Simulation summary

Compound; Space group; Case; Functional; Remark; Result
Ruddlesden-Popper Ba2ZrO4; I4/mmm; -4.5% biaxial strain in the (001) plane; RS-DDH+SOC; -; computed minimum direct energy gap 5.463 eV
ScTa5; Cmmm; -; HSE06; -; formation energy per atom 0.1 eV atom⁻¹
FeLiSSe; I2_12_12_1; -; PBEsol; "not the ground state; doubtful"; Debye temperature ΘD from the average sound velocity 185.5 K
MoS2Se2Ti; P-6m2; -; rVV10; -; formation energy per atom -0.9 eV atom⁻¹
TiHf2B6; P6/mmm; -; PBEsol; -; "density of states within about 0.2 eV of the Fermi energy 0.099 states/eV per atom; Hill shear modulus 257.3 GPa; E_VRH 582.6 GPa; elastic constant C11 636.5 GPa; elastic constant C12 66.49 GPa; elastic constant C13 127.4 GPa"
O6RuSrTe; P312; external pressure of 20 GPa; HSE06; -; computed band gap Eg 1.8 eV
Sr4ZnAl; P4/mmm; -; PET-OMat-S (machine-learned potential); -; "elastic constant C44 12.60 GPa; νH 0.219; polycrystalline longitudinal sound velocity 3.273 km s⁻¹; transverse elastic wave velocity in the polycrystal 1.964 km s⁻¹; Debye temperature ΘD from the average sound velocity 192.2 K"
CuGaMg4; I422; -; HSE06; -; density of states within about 0.2 eV of the Fermi energy 0.341 states/eV per atom